DFT results

We ran r²SCAN+rVV10 shifted to the HSE06 gap on Bi4Te5S in Cm and found that its refractive index for 589 nm light polarised parallel to the b-axis is 6.93, its 589 nm index of refraction with vibration direction nearly normal to (001) is 7.27 and its index of refraction at 589 nm along a principal axis tilted 3° from a is 6.92.